β-ZrSi, Cd_Zr defect, 25% Cd
functional: PBEsol
electronic DOS in a window of about ±0.4 eV centered on the Fermi energy: 0.449 states/eV per atom

Al2W2Mo3Ta (space group No. 107)
functional: r2SCAN
D_calc: 11.68 g/cm^3
mean distance to the closest neighbouring atom: 2.733 Å
cell length a: 4.659 Å
cell parameter along the c axis: 11.66 Å
average distance d_avg from Ta to the 14 nearest atoms: 2.931 Å
average distance d_avg from Mo to the 14 nearest atoms: 2.927 Å

SnHgAg2S3Se (space group No. 8), P_S defect (site 1 of 2), 1 in 12
functional: SevenNet-0 (machine-learned potential)
substitution energy: 0.89 eV

Zn3MgO4 (space group No. 26), N_O defect (site 1 of 4), 6.25% N
functional: r2SCAN+D3(BJ)-ATM
total spin moment per cell: 1 μ_B
largest atomic spin magnetic moment: 0.636 μ_B

MnCs3O3 (space group No. 1), Ba_Cs defect (5-fold site), 1 in 12
functional: PBEsol
remark: doubtful: it includes the strain energy of another functional's geometry
substitution energy: -0.62 eV

CdCs2S2 (space group No. 72), P_S defect, 1 in 12
functional: HISS
calculated largest spacing between adjacent energy levels near the Fermi level: 1.992 eV
calculated E_gap (HOMO-LUMO): 1.992 eV
total spin moment per cell: 1 μ_B
largest atomic spin magnetic moment: 0.561 μ_B

AlAgO2 (space group No. 122), Ag_i^× defect, 32-atom cell, from the pure elements
functional: r2SCAN+D3(BJ)-ATM
formation energy E_f: 3.47 eV

ZrCr2S4 (space group No. 12), (001) face, 5.4 Å film
functional: HSE06
remark: doubtful: it includes the strain energy of another functional's geometry
surface formation energy: 0.48 J/m²